{"formula": "hydroxylated (0001) surface of hexagonal La2O3 with 10.0 OH groups per nm²", "case": "Zn atom (in C2H5Zn; bonded to C, and to 3 O of the surface) of the adsorbed product of the step O-H* + ZnEt2 → O-ZnEt* + C2H6, coverage 0.83 per nm²", "xc": "r2SCAN on r2SCAN+rVV10 geometries", "remark": "one of several forms of this termination; the surface is metastable, as it has a lower form; the product may have lower forms", "Bader effective charge of zinc in the ground state [e]": 1.07}